RPBE//r²SCAN+rVV10 predicts that H2 adsorbed on TiN(111), with a full layer of O in the places of the next N, and H on one O in three, carrying the product of O-H* + MoCp2H2 → O-MoH(C5H5)2* + H2 (0.93 nm² surface unit cell) (remark: not checked against measurements; the precursor's own reaction is doubtful; the reference surface relaxed to a lower form) has a molecular E_ads, negative for exothermic adsorption of 0.06 eV.
r²SCAN+rVV10 predicts that triisobutylaluminium adsorbed on a full inhibitor layer of butanethiol (bound by BuSH → C4H9S* + ½ H2; 5.7 per nm²) on bare Ru(0001) (1.57 nm² cell) (remark: not checked against measurements) has a molecular E_ads, negative for exothermic adsorption of -0.70 eV.
rev-vdW-DF2//r²SCAN+rVV10 gives H2 adsorbed on amorphous SiO2 with 4.1 OH per nm², carrying the product of O-H* + WCl5 → O-WCl4* + HCl (1.45 nm² cell) (remark: not checked against measurements; one patch of a glass that a learned potential made; the precursor's own reaction is doubtful; the slab has a lower form) a molecular E_ads, negative for exothermic adsorption of -0.06 eV.
r²SCAN+rVV10 predicts that H2 adsorbed on a full inhibitor layer of 2,2,6,6-tetramethyl-3,5-heptanedione (enol) (bound by Hthd → C11H19O2* + ½ H2; 1.3 per nm²) on bare W(110) (1.48 nm² cell) (remark: this method missed its lab check on layers' densities and losses) has a molecular E_ads, negative for exothermic adsorption of -0.09 eV.
HSE06-D3(BJ)//r²SCAN+rVV10 predicts that HfCl4 adsorbed on a full inhibitor layer of benzoic acid (bound by PhCOOH + OH* → C7H5O2* + H2O; 5.0 per nm²), less one molecule per cell, on amorphous HfO2 surface bearing 6.7 OH groups per nm² (1.19 nm² surface unit cell) (remark: not checked against measurements; one patch of a glass that a learned potential made) has a molecular E_ads, negative for exothermic adsorption of -0.66 eV.
optB88-vdW//r²SCAN+rVV10 gives MoO2Cl2 adsorbed on a full inhibitor layer of acetic acid (bound by AcOH + OH* → C2H3O2* + H2O; 4.1 per nm²) on a-MoO3 with 4.1 OH/nm² (Mo native oxide model) (1.46 nm² surface unit cell) (remark: not checked against measurements; a structure isn't fully relaxed; one patch of a glass that a learned potential made; the reference layer relaxed to a lower form) a molecular E_ads, negative for exothermic adsorption of -0.80 eV.
rev-vdW-DF2//r²SCAN+rVV10 gives H2O adsorbed on a full inhibitor layer of 1,3-dimethylimidazol-2-ylidene (bound by IMe → C5H7N2* + ½ H2; 3.4 per nm²) on Cu(111) (clean surface) (1.48 nm² surface unit cell) (remark: r2SCAN+rVV10 missed its lab check on layers' densities and losses) a molecular E_ads, negative for exothermic adsorption of -0.42 eV.
rev-vdW-DF2//r²SCAN+rVV10 gives MoCl5 adsorbed on a full inhibitor layer of butyltrihydroxysilane (bound by Si(nBu)(OH)3 → SiC4H11O3* + ½ H2; 5.2 per nm²) on Mo(110) (clean surface) (1.54 nm² surface unit cell) (remark: not checked against measurements; the adsorbed precursor is ionized, so this holds only at about one per cell; the reference layer relaxed to a lower form) a molecular E_ads, negative for exothermic adsorption of -1.39 eV.